Computed values

## 4H-SiC(0001), with one H on each top Si atom, etch step (*C)3SiH + CF3(g) → (*C)3Si• + CHF3(g) (CF3• taking H), 0.98 nm² cell
r2SCAN+rVV10 results
remark: on the hexagonally stacked one of this polytype's two terraces
vacuum-referenced energy of the slab's highest occupied state after reaction and desorption of any volatile product: -5.36 eV
vacuum-referenced energy of the slab's lowest unoccupied state after reaction and desorption of any volatile product: -3.63 eV
outward surface dipole change per cell from before to after the step, with any gas-phase product removed: -0.01 e Å

## Ge(100)-(2×1):H with one H per dimer atom, reaction SiH4 → SiH3* + H*, in-plane cell area 1.28 nm²
HSE06-D3(BJ)//r2SCAN+rVV10 with a ωB97M-V cluster correction results
remark: not checked against measurements
reaction energy before product desorption, relative to the separated reactants: -0.20 eV

## amorphous SiO2 surface with 1.4 free OH/nm², etch step (*O)2SiF2 + HF(g) + HF(g) → (*O)SiF3 + *OH + HF(g) (HF breaking the Si-O back bond, with a second HF as the proton's relay; once the site has reacted with 1 HF), site: Si, initial bonds: F 1.58 Å, F 1.58 Å, O 1.59 Å, O 1.60 Å, bond broken: 1.60 Å, cell area: 1.45 nm²
HSE06-D3(BJ)//r2SCAN+rVV10 results
remark: r2SCAN+rVV10 missed its lab check on barriers; a lower adsorbed state, with the proton already passed, may exist; one patch of a glass that a learned potential made; one site of one small amorphous model; the surface is metastable, as it has a lower form
activation barrier relative to the adsorbed reactants: 0.72 eV

## (3-dimethylaminopropyl)dimethylindium adsorbed on hydroxylated β-Ga2O3(010), with 5.8 terminal OH and 5.8 bridging OH per nm², 0.73 intact molecules per nm²
r2SCAN+rVV10 results
remark: partly dissociated, with a bond stretched by over 18%; a bond of the surface opens
slab deformation energy: 2.54 eV
E_def(adsorbate): 2.97 eV
interaction energy of adsorbate and substrate frozen in their adsorbed geometries: -7.15 eV
nonlocal dispersion contribution to the adsorption energy: -0.63 eV

## diamond cubic Si (space group Fd-3m, #227), Co-C pair (Co_i–C_Si), charge 0, spin 1/2, about C2v symmetry, nucleus: Si with 4 Si at 2.33 to 2.40 Å and 1 Co at 2.34 Å, 2.34 Å from the atom with the most spin, mean of 2 alike
r2SCAN on HSE06 geometries results
remark: the isotropic part lacks core polarization
²⁹Si isotropic hyperfine coupling constant: -11.7 MHz
silicon-29 dipolar hyperfine coupling constant (A∥ − A_iso)/2: -5.00 MHz

## gas-phase reaction BH2(OiPr) → BH + iPrOH
r2SCAN-D4//PBE0-D3(BJ) results
remark: not checked against measurements; the saddle lies below the separated products
one-step activation enthalpy at 298 K: 447.9 kJ/mol

## Ru (space group P63/mmc, #194), (0001)[1-100] shear at a constant hydrostatic pressure of 8 GPa, other stress components relaxed, stress and strain relative to the hydrostatic state
r²SCAN results
enthalpy change on shearing to 17.5% strain at constant pressure: 188.1 meV atom⁻¹

## amorphous TiO2 with 4.1 OH per 100 Å² of surface, reaction O-H* + HfCp(NMe2)3 → O-Hf(C5H5)(NMe2)2* + HNMe2 (HfCp(NMe2)3 = (cyclopentadienyl)tris(dimethylamido)hafnium), 1.46 nm² periodic slab, gas held at 10 Pa
transition-state theory on optB88-vdW//r2SCAN+rVV10 results
remark: not checked against measurements; an upper limit; one patch of a glass that a learned potential made
E_A (Arrhenius) for volatile product desorption at 250 °C: 1.38 eV
log10 of the desorption rate constant of the gaseous product in s⁻¹ at 250 °C: 5.0

## a-HfO2 functionalized with OH at 6.7 groups/nm², surface O atom (bonded to H and Hf, and to Mo of the adsorbate; 0.1 Å below the adsorbate-free surface's top heavy atom) beside intact adsorbed MoO2Cl2, surface coverage 0.84 nm⁻²
HSE06 ΔSCF on r2SCAN+rVV10 geometries results
remark: its lab check passed, but had no case like this; one small patch, and a learned potential made the glass
E_B(O 1s) (adsorbate-free surface E_vac = 0, calibrated to one experimental line): 536.22 eV
O 1s BE shift from the substrate signal: 1.87 eV

## amorphous Si3N4 with 4.3 NH2 and 4.3 NH per nm², reaction [C2H3O2]* + HfCp(OMe)3 → OMe* + [C2H3O2]Hf(C5H5)(OMe)2 (HfCp(OMe)3 = (cyclopentadienyl)trimethoxohafnium) at a full inhibitor layer of acetic acid (bound by AcOH + NH2* → C2H3O2* + NH3; 4.3 per nm²), less one molecule per cell,, 1.16 nm² cell, gas at 10 Pa
transition-state theory on HSE06-D3(BJ)//r2SCAN+rVV10 results
remark: not checked against measurements; its edge-sharing tetrahedra may be unusually reactive; one patch of a glass that a learned potential made; the slab has a lower form; with estimated vibrations
log10 of the first-order rate constant for reaction of the adsorbed species, in s⁻¹, at 250 °C: -9.3

## L12 Al3Sc, r2SCAN-optimized geometry
PBEsol + Boltzmann transport with a constant mean free path results
remark: not checked against measurements
[ρ(B) − ρ(0)]/ρ(0) (orbital, B ⊥ J, mean of three axes, Bλ = 100 T nm): 0.48 %
[ρ(B) − ρ(0)]/ρ(0) (orbital, B ⊥ J, mean of three axes, Bλ = 1000 T nm): 18 %
longitudinal Lorentz-force magnetoresistance Δρ/ρ_0 (three-axis mean, B × mean free path = 100 T nm): 0.32 %
longitudinal Lorentz-force magnetoresistance Δρ/ρ_0 (three-axis mean, B × mean free path = 1000 T nm): 12 %

## La-Nb co-doped m-HfO2 (P21/c), 6.25 cat% La and 6.25 cat% Nb, in-plane cell vectors of the polar phase's (001) plane scaled by +2% biaxial strain, own orientation of lowest energy, one special quasi-random Hf28La2Nb2O64 cell
LDA results
remark: not checked against measurements
minimum pseudocubic lattice parameter: 5.104 Å
intermediate pseudocubic lattice constant: 5.118 Å
longest edge of the pseudocubic cell: 5.307 Å

## the reaction Al(C2H5)3* → Al(C2H5)2* + C2H5* on Al-terminated RuAl(100) precovered with 14.9 Al per nm², 1.07 nm² cell
r2SCAN+rVV10//rev-vdW-DF2 results
remark: the same calculation in rev-vdW-DF2 missed its lab check on clean surfaces' barriers; an adsorbed state may be short-lived; the layer is metastable; no saddle, as the path falls straight to the products
ΔE_max of the proposed path vs. adsorbed reactant: 0.03 eV

## a-InGaZnO4, Ga atom (bonded to 4 O; 2.57 Å from the defect) at an O vacancy (charge +2; the missing O was bonded to 2 Ga and 1 Zn; nearest metals Zn at 1.6 Å, Ga at 2.3 Å, Ga at 2.3 Å, Ga at 2.6 Å and Ga at 3.2 Å)
LAK on r2SCAN geometries results
remark: such values missed their lab check; a learned potential made the glass
⁷¹Ga quadrupole coupling constant (C_Q): 26.1 MHz

## the reaction WOF4* → WOF3* + F* on Si-terminated tetragonal WSi2(112)
RPBE//rev-vdW-DF2 results
remark: this method puts whole depositions too far uphill
reaction energy with each species adsorbed separately: -1.87 eV

## hydroxylated m-ZrO2(-111) surface (4.5 bridging OH/nm²), reaction [C6H6N]* + Ru(EtCp)2 → EtCp* + [C6H6N]Ru(EtCp)* (Ru(EtCp)2 = bis(ethylcyclopentadienyl)ruthenium) at a full inhibitor layer of aniline (bound by aniline + OH* → C6H6N* + H2O; 2.3 per nm²), in-plane cell area 1.33 nm²
HSE06-D3(BJ)//r2SCAN+rVV10 results
remark: not checked against measurements
reaction energy before product desorption, relative to the separated reactants: 0.85 eV

## monoclinic HfO2(001) slab confined between the (001) faces of two TaN electrodes, O atom (bonded to 2 Hf at 1.93 to 2.15 Å and 1 Ta at 2.11 Å; 2.0 Å into the monoclinic HfO2(001) from the electrode's outer plane) in a stack
r2SCAN ΔSCF results
remark: atoms' shifts narrowly missed their lab check; one small model of the interface; the stack has a lower, rebuilt form; the shift's zero is unsure by a few tenths of an eV
O 1s binding energy shift relative to the average in monoclinic HfO2(001) at 3 to 5.5 Å from the metal: -0.31 eV

## t-ZrO2:Mg (P42/nmc) with 3.12% Mg on the cation sublattice and 1.56% charge-compensating V_O on the O sublattice, 0 GPa, Zr31MgO63 quasirandom supercell, single configuration
r2SCAN+rVV10 results
remark: not checked against measurements
orientationally averaged ε_∞: 5.03

## clean W(110) surface, reaction MoCl5 → MoCl4* + Cl* at a full inhibitor layer of HCOOH (bound by HCOOH → CHO2* + ½ H2; 7.4 per nm²), in-plane cell area 1.48 nm²
rev-vdW-DF2//r2SCAN+rVV10 results
remark: not checked against measurements; from a constrained structure, not a true saddle; the inhibitors move aside, over an unknown barrier; the top may be a constrained point on the way into the layer
saddle-point energy relative to the isolated reactants: -0.38 eV
ΔE_TS, inhibited minus uninhibited surface, each at its best site: 5.76 eV

## gas-phase insertion Si(CH3)3(N(CH3)2) + SiCl2 → CH3N(CH3)Si(CH3)2SiCl2CH3
ωB97M-V//ωB97X-D3(BJ) results
enthalpy of reaction at 298 K: -143.5 kJ/mol
ΔG_r at 1 bar and 100 °C: -79.8 kJ/mol
ΔG_r at 1 bar and 200 °C: -61.8 kJ/mol
ΔG_r at 1 bar and 300 °C: -43.9 kJ/mol
ΔG_r at 1 bar and 400 °C: -26.1 kJ/mol

## Al3 Ru2 (space group I4/mmm, #139), N hopping between interstitial positions
r2SCAN+rVV10 on rescaled r2SCAN geometries results
remark: not checked against measurements; reaching this path from the most stable site may cost more
migration energy for three-dimensional diffusion excluding zero-point energy: 2.62 eV
energy barrier to diffusion in 3D with zero-point vibrational energy from r2SCAN: 2.59 eV

## bond cleavage in adsorbed SiI3N(C(CH3)(NCH(CH3)2))(CH(CH3)2) yielding the adsorbates SiI2N(C(CH3)(NCH(CH3)2))(CH(CH3)2) and I on CoSi(100) with mixed Co/Si termination
RPBE//rev-vdW-DF2 results
remark: not checked against measurements; an adsorbate has partly split; a lower, chelated state may have been missed
reaction energy with each species adsorbed separately: -0.58 eV

## t-phase HfO2 (space group P42/nmc) with 6.25 cation% In and 6.25 cation% Nb, 0 GPa, Hf28In2Nb2O64 quasirandom supercell, single configuration
LDA results
remark: not checked against measurements; the tetragonal cell is distorted, and is tetragonal only on average
calculated band gap (counting any defect levels): 3.12 eV

## fcc Cu(100) with 10.8 O atoms per nm², deposited at random and annealed, mean of 2 samples, 102 Å² surface cell
r2SCAN + Boltzmann transport results
remark: this method missed its lab check; some of the deposited atoms didn't stay
fraction of drift momentum lost in surface scattering, 1 - p (0 if specular): 0.504
thickness-normalised excess resistivity Δρ·d for one surface of a thick film: 5.76 μΩ cm nm